monoclinic HfO<sub>2</sub> (P2<sub>1</sub>/c), Mn substituting for Hf, charge +1, spin 2, about C1 symmetry, nucleus: Hf with 7 O at 2.04 to 2.22 Å, 3.1 Å from the atom with the most spin
functional: hybrid DFT (HSE06)
remark: hardly checked against measurements for such a metal; the ground state is unsure; the isotropic part lacks core polarization
principal ¹⁷⁷Hf hyperfine value (smallest in size): 5.61 MHz
principal ¹⁷⁷Hf hyperfine value (middle in size): 6.01 MHz
principal ¹⁷⁷Hf hyperfine value (largest in size): 6.96 MHz